Simulation summary

| compound | space group | method | result |
|---|---|---|---|
| Mg3In2Ga2 | P-1 | r2SCAN | unscreened plasma energy of free electrons 6.81 eV; least unscreened plasma energy over polarisations 5.97 eV; lowest plasmon 12.07 eV; plasmonic quality −ε1/ε2 at 633 nm 1.1; sunlight absorbed by an opaque piece 19 %; daylight through a 10 nm film 12 % |
| CaRh6GeAs3 | P-6m2 | r2SCAN | unscreened plasma energy of free electrons 2.99 eV; least unscreened plasma energy over polarisations 2.86 eV; lowest plasmon 20.36 eV; sunlight absorbed by an opaque piece 46 %; daylight through a 10 nm film 22 %; width of hyperbolic range 0.00 eV |